First-principles data

| Formula | Case | Method | Remark | Result |
|---|---|---|---|---|
| wurtzite CoO(0001) with 5.7 bridging OH per nm² (a model of cobalt's native oxide), carrying the product of MoO2Cl2 → MoO2Cl* + Cl* | reaction MoO2Cl* + H2 → MoHOCl(OH)*, lateral cell area: 1.40 nm² | r2SCAN+rVV10 | not checked against measurements; other bonds change too | activation barrier (from the adsorbed state) 1.53 eV; transition-state energy (relative to the separated reactants) 1.39 eV; reaction energy (from the separated reactants to the adsorbed products) 0.16 eV |
| a-SiO<sub>2</sub> with a surface OH coverage of 4.1 per nm² | reaction Mo(MeCp)(CO)2(NO) → Mo(MeCp)(CO)(NO)* + CO (Mo(MeCp)(CO)2(NO) = dicarbonyl(methylcyclopentadienyl)(nitrosyl)molybdenum) at a full inhibitor layer of bis(dimethylamino)dimethylsilane (bound by SiMe2(NMe2)2 + H* → SiC4H12N* + C2H7N; 2.1 per nm²), cell footprint 1.45 nm², gas pressure set to 10 Pa | transition-state theory on optB88-vdW//r2SCAN+rVV10 | not checked against measurements; an unconfirmed saddle; one patch of a glass that a learned potential made; the separated products may be too high; the slab has a lower form; with estimated vibrations | log10 of the net rate per site in s⁻¹, ignoring competing reactions (150 °C) -17.3; log10 of the net rate per site in s⁻¹, ignoring competing reactions (250 °C) -14.4; log10 of the net rate per site in s⁻¹, ignoring competing reactions (350 °C) -12.4 |
| amorphous Si<sub>3</sub>N<sub>4</sub> with 4.3×10¹⁴ cm⁻² NH<sub>2</sub> and 4.3×10¹⁴ cm⁻² NH | tris(acetylacetonato)rhodium adsorbed, lateral cell area: 2.33 nm² | ωB97M-V//r2SCAN+rVV10 | not checked against measurements; one patch of a glass that a learned potential made; the slab has a lower form | molecular adsorption energy (negative if bound) -1.19 eV |
| Cu (111), bare | RuO4 adsorbed on a full inhibitor layer of thiophene (bound by thiophene → C4H3S* + ½ H2; 4.7 per nm²), cell footprint 1.48 nm², gas pressure set to 10 Pa | transition-state theory on optB88-vdW//r2SCAN+rVV10 | not checked against measurements; it binds more strongly between the inhibitors; the adsorbed precursor is ionized, so this holds only at about one per cell; with estimated vibrations | log10 of the equilibrium fractional coverage by the intact molecule, ignoring reactions (250 °C) -3.1 |
| W (110), bare | reaction [C6H5N]H* + SiH(NMe2)3 → [C6H5N]SiH(NMe2)2* + HNMe2 (SiH(NMe2)3 = tris(dimethylamino)silane) at a full inhibitor layer of aniline (bound by aniline → C6H6N* + ½ H2; 2.7 per nm²), lateral cell area: 1.48 nm² | rev-vdW-DF2//r2SCAN+rVV10 | not checked against measurements | transition-state energy (relative to the separated reactants) 1.25 eV; activation barrier (from the adsorbed state) 1.98 eV; reaction energy (from the separated reactants to the adsorbed products) -0.07 eV; reaction energy (from the separated reactants to the separated products) 0.26 eV |
| a-HfO<sub>2</sub> with a surface OH coverage of 6.7 per nm² | tris(methylcyclopentadienyl)yttrium adsorbed on a full inhibitor layer of (dimethylamino)trimethylsilane (bound by SiMe3(NMe2) + H* → SiC3H9* + C2H7N; 2.5 per nm²), lateral cell area: 1.19 nm² | transition-state theory on r2SCAN+rVV10 | not checked against measurements; one patch of a glass that a learned potential made; with estimated vibrations | Arrhenius activation energy of molecular desorption (250 °C) 0.78 eV; log10 of the prefactor of molecular desorption in s⁻¹ (250 °C) 18.2; log10 of the rate constant of molecular desorption in s⁻¹ (150 °C) 8.9; log10 of the rate constant of molecular desorption in s⁻¹ (250 °C) 10.7; log10 of the rate constant of molecular desorption in s⁻¹ (350 °C) 11.9 |
| hydroxyl-covered wurtzite ZnO(0001) (bridging OH coverage 5.6 nm⁻²) | reaction MoF6 → MoF5* + F*, lateral cell area: 1.08 nm² | rev-vdW-DF2//r2SCAN+rVV10 | not checked against measurements; other bonds change too; the polar slab has an unscreened field | reaction energy (from the separated reactants to the adsorbed products) -3.03 eV |
| Ru (0001), bare | bis(ethylcyclopentadienyl)ruthenium adsorbed on a full inhibitor layer of (tert-butyl)(dimethylamino)dimethylsilane (bound by SiMe2(tBu)(NMe2) → SiC8H20N* + ½ H2; 1.9 per nm²), cell footprint 1.57 nm², gas pressure set to 10 Pa | transition-state theory on optB88-vdW//r2SCAN+rVV10 | not checked against measurements; with estimated vibrations | log10 of the equilibrium fractional coverage by the intact molecule, ignoring reactions (250 °C) -5.0 |
| NH<sub>2</sub>/OH/NH-terminated amorphous Si<sub>2</sub>N<sub>2</sub>O (1.7, 3.4 and 3.4 groups/nm², respectively) | bis(ethylcyclopentadienyl)ruthenium adsorbed on a full inhibitor layer of (dimethylamino)trimethylsilane (bound by SiMe3(NMe2) + H* → SiC3H9* + C2H7N; 2.5 per nm²), cell footprint 1.18 nm², gas pressure set to 10 Pa | transition-state theory on r2SCAN+rVV10 | not checked against measurements; one patch of a glass that a learned potential made; the slab has a lower form; with estimated vibrations | log10 of the equilibrium fractional coverage by the intact molecule, ignoring reactions (250 °C) -8.7 |
| Mo(110), with half a layer of O in threefold hollows (2×1) | MoO2Cl2 adsorbed on a full inhibitor layer of (dimethylamino)trimethylsilane (bound by SiMe3(NMe2) → SiC3H9* + C2H6N*; 1.1 per nm²), less one molecule per cell,, 1.82 nm² cell | transition-state theory on rev-vdW-DF2//r2SCAN+rVV10 | not checked against measurements; with estimated vibrations | Arrhenius activation energy of molecular desorption (400 °C) 2.16 eV; log10 of the rate constant of molecular desorption in s⁻¹ (250 °C) -3.0; log10 of the rate constant of molecular desorption in s⁻¹ (400 °C) 1.7; log10 of the rate constant of molecular desorption in s⁻¹ (550 °C) 4.6 |
| Si(100)-(2×1), with one H on each dimer atom, carrying the product of Si-H* + RuCp2 → Si-Ru(C5H5)* + CpH | H2 adsorbed, lateral cell area: 1.18 nm² | HSE06-D3(BJ)//r2SCAN+rVV10 | not checked against measurements | molecular adsorption energy (negative if bound) -0.06 eV |
| bare TiN(100) surface | reaction [C2H5O]* + Mo(CO)6 → [C2H5O]Mo(CO)5* + CO at a full inhibitor layer of ethanol (bound by EtOH → C2H5O* + ½ H2; 6.7 per nm²), lateral cell area: 1.78 nm² | optB88-vdW//r2SCAN+rVV10 | not checked against measurements; from a constrained structure, not a true saddle; its electronic state is in doubt | activation barrier (from the adsorbed state) 4.41 eV |